Calculated properties

Calculations on SrGa2 in P6/mmm with PET-MAD-S 1.6 (machine-learned potential) yield a volume of 25.4 Å³/atom. Calculations on zirconium monogermanide in Fm-3m, #225 with LAK yield a volume of 21.1 Å³/atom.